Bis(cyclopentadienyl)dimethylhafnium adsorbed on a full inhibitor layer of acetic acid (bound by AcOH + OH* → C2H3O2* + H2O; 3.4 per nm²) on a-SiO2 (4.1 OH/nm²) (1.45 nm² supercell) was studied in transition-state theory on r2SCAN+rVV10 (remark: not checked against measurements; one patch of a glass that a learned potential made; the slab has a lower form; with estimated vibrations), where its activation energy for molecular desorption from the Arrhenius equation at 250 °C equals 0.69 eV, its log10 A (s⁻¹), molecular desorption, 250 °C equals 17.8, its log10 of the first-order rate constant for molecular desorption in s⁻¹ at 150 °C equals 9.6, its log10 of the first-order rate constant for molecular desorption in s⁻¹ at 250 °C equals 11.2 and its log10 of the first-order rate constant for molecular desorption in s⁻¹ at 350 °C equals 12.2.